{"compound": "monoclinic zirconium(IV) oxide", "space_group": "P2_1/c", "system": "substitutional lanthanum on the zirconium site (La_Zr), charge +2, spin 3/2, about C1 symmetry, nucleus: Zr with 7 O at 2.01 to 2.35 Å, 7.51 Å from the atom with the most spin", "method": "r2SCAN on HSE06 geometries", "remark": "a lower, rearranged state exists; the isotropic part lacks core polarization; in a test radical the isotropic part was over 25% off the all-electron value", "anisotropic component (A∥ − A_iso)/2 of the ⁹¹Zr hyperfine tensor [MHz]": -0.47}